Simulation summary

PBEsol gives a lone Ta adatom at a square-microfaceted A step on Pt(111) (remark: the same calculation in r2SCAN+rVV10 missed its lab check on metal adatoms; one such structure, met by chance) an atomic adsorption energy with respect to the isolated atom, once incorporated into or reconstructing the surface of -10.925 eV.
r²SCAN+rVV10 gives isolated Sn_ad on Cl:Si(100)-(2×1) (one Si–Cl bond per dimer atom) (remark: this method missed its lab check on metal adatoms; one such structure, met by chance) an atomic adsorption energy with respect to the isolated atom, once incorporated into or reconstructing the surface of -2.325 eV.
r²SCAN+rVV10 gives Mo/GaAs(110) (single adatom, bare surface) (remark: this method missed its lab check on metal adatoms; functionals disagree on its spin; one such structure, met by chance) an atomic adsorption energy with respect to the isolated atom, once incorporated into or reconstructing the surface of -3.097 eV.